At the DD-PBE0 on HSE06 geometries level, a N interstitial next to Ti replacing Hf (N_i–Ti_Hf) in m-HfO2 (charge +2, spin 1/2, about C1 symmetry, nucleus: Hf with 7 O at 2.03 to 2.43 Å, 3.23 Å from the atom with the most spin) (remark: the isotropic part lacks core polarization) shows a ¹⁷⁷Hf isotropic hyperfine parameter a_iso of 13.2 MHz and a ¹⁷⁷Hf dipolar HFC A_dip (A∥ = A_iso + 2A_dip) of 1.35 MHz.